Computed values

## Fe6GaTl (P4/mmm), +0.75% biaxial strain in the (001) plane
HSE06 results
calculated VBM–CBM gap: 0.00 eV

## As2S2Se (R-3m)
rev-vdW-DF2 results
remark: without LO-TO splitting
highest-frequency Γ mode without LO–TO splitting: 313 1/cm